Computed values

free-standing (101) slab of polar orthorhombic (Pca21) HfO2 with 8 cation layers, polarization along c, 2 OH⁻ adsorbed on the positive surface and 2 H⁺ on the negative surface per 36 Å² cell by HSE06 on r2SCAN+rVV10 geometries (remark: not checked against measurements; sensitive to the arrangement of H) → vacuum-level shift on going from the negatively to the positively polarised face 0.00 eV, ionization energy shift with respect to the bare film (referenced to the bulk band edge, average of both faces) -1.50 eV
free-standing (001) slab of polar orthorhombic (Pca21) Hf0.5Zr0.5O2 with 12 cation layers, c-axis polarization, alternating hafnium and zirconium planes, uptake of 1 OH⁻ per 26 Å² on the positive face and as many H⁺ on the negative face by r2SCAN+rVV10 (remark: not checked against measurements; sensitive to the arrangement of H) → vacuum-level shift on going from the negatively to the positively polarised face 0.59 eV
a free-standing (101) film of 8 cation layers cut from polar orthorhombic (Pca21) ZrO2, polar axis c, with 3 × (O replaced by NH) on each face per 37 Å² cell, faces named by its polarization as cut by r2SCAN+rVV10 (remark: not checked against measurements; the film left that phase as it relaxed, and what it became depends on the search; sensitive to the arrangement of H) → vacuum-level shift on going from the negatively to the positively polarised face 0.00 eV